DFT results

Q: What does LAK on r2SCAN geometries give for an O atom (bonded to 1 In and 2 Ga; to 2 In and 2 Ga without the defect; 2.68 Å from the defect) at an O vacancy holding one H (charge +1; as H on metal; the missing O was bonded to 2 In and 2 Ga; nearest metals Ga at 1.8 Å, In at 2.2 Å, Ga at 2.3 Å, In at 2.4 Å and Ga at 3.4 Å) in non-crystalline In-Ga oxide of metal composition In:Ga = 2:1 (remark: such values missed their lab check; a learned potential made the glass; the structure isn't a minimum in HSE06)?
A: The ¹⁷O C_Q is 4.62 MHz.

Task: estimate the LAK on r2SCAN geometries result for an O atom (bonded to 1 In and 2 Ga; 2.97 Å from the defect) at interstitial H (charge -1; as a hydroxyl; nearest metals Ga at 2.4 Å, Ga at 2.5 Å, Ga at 2.5 Å, Ga at 2.7 Å and Ga at 2.8 Å) in non-crystalline In-Ga oxide of metal composition In:Ga = 1:5 (remark: such values missed their lab check; a learned potential made the glass; metals trap two of the electrons, and in HSE06 such forms are almost never as stable as charge +1).
Answer: ¹⁷O C_Q 4.78 MHz